formula, case, functional, remark, result
"free-standing Hf0.5Zr0.5O2 slab (parent phase: monoclinic P21/c, orientation: (111), cation layers: 5)", "Hf and Zr in alternate planes, with 4 × (O replaced by 2 F) on each face per 49 Å² cell", r²SCAN+rVV10, not checked against measurements, "avg. O bond length (O CN = 3, higher-E_vac side) 2.06 Å; average net Bader charge of O with 3 cation neighbors at the face with the higher E_vac -1.27 e; avg. O bond length (O CN = 4, higher-E_vac side) 2.22 Å; average net Bader charge of O with 4 cation neighbors at the face with the higher E_vac -1.35 e"
(111)-cut slab of cubic ZrO2 (P-43m) with 5 cationic layers and vacuum on both sides, with 4 H2O taken up on each face per 45 Å² cell, r²SCAN+rVV10, "not checked against measurements; the film left that phase as it relaxed, and what it became depends on the search; some molecules are loosely bound and turn easily; sensitive to the arrangement of H", mean cation–O bond length for 3-coordinate O on the lower-vacuum-level side 2.08 Å; average Bader charge of 3-fold cation-coordinated oxygen at the lower-vacuum-level surface -1.29 e; mean cation–O bond length for 4-coordinate O on the lower-vacuum-level side 2.25 Å; average Bader charge of 4-fold cation-coordinated oxygen at the lower-vacuum-level surface -1.33 e; avg. bond length of OH bound to 1 cation (lower-E_vac face) 2.13 Å; average net Bader charge of OH with 1 cation neighbor at the lower-vacuum-level surface -0.70 e
unsupported 8-cation-layer (110) slab cleaved from ferroelectric o-HfO2 (Pca21), "polar axis c, with 5 H2O taken up on each face per 36 Å² cell", r²SCAN+rVV10, not checked against measurements; some molecules are loosely bound and turn easily; sensitive to the arrangement of H, mean cation–O bond length for 3-coordinate O on the lower-vacuum-level side 2.08 Å; average Bader charge of 3-fold cation-coordinated oxygen at the lower-vacuum-level surface -1.31 e; avg. bond length of OH bound to 1 cation (lower-E_vac face) 2.12 Å; average net Bader charge of OH with 1 cation neighbor at the lower-vacuum-level surface -0.68 e; mean bond length of OH with 2 nearest-neighbour cations at the face of lower vacuum energy 2.17 Å; average Bader charge q(OH) at sites with 2 nearest-neighbour cations on the face of lower vacuum level -0.69 e